DFT results

According to PET-OMat-S (machine-learned potential), Ge3NbSi3Ta2 (C2) has a mean atomic volume of 15.6 Å³/atom.